First-principles data

When an isolated pair of neutral Se and Pd atoms (lowest electronic state found, spin-unrestricted) is calculated with scalar-relativistic PBE0 (remark: the basis may hold a barely bound electron too tightly; unlike r2SCAN's), the difference between the numbers of majority- and minority-spin electrons at 0.35 Å is 2.
We ran scalar-relativistic r2SCAN on an isolated system of one neutral lithium atom and one neutral gold atom (most stable electronic state found within the spin-unrestricted approach) and found that its difference between the numbers of majority- and minority-spin electrons at 0.9 Å is 0.00, its difference between the numbers of majority- and minority-spin electrons at 1 Å is 0.00, its difference between the numbers of majority- and minority-spin electrons at 1.1 Å is 0.00, its difference between the numbers of majority- and minority-spin electrons at 1.2 Å is 0.00, its difference between the numbers of majority- and minority-spin electrons at 1.3 Å is 0.00 and its difference between the numbers of majority- and minority-spin electrons at 1.4 Å is 0.00.